Simulation summary

Cs3AuO in P63/mmc; HSE06; calculated least direct gap: 2.46 eV